Simulation summary

Formula	Symmetry	Theory	Excess of the least direct gap over the band gap by DD-r2SCANH [eV]
hexagonal yttrium aluminum nitride (YAl3N4)	P63mc	DD-r²SCANH with spin-orbit coupling	0.21
monoclinic gallium aluminum selenide (GaAlSe3)	Cc	DD-r²SCANH with spin-orbit coupling	0.00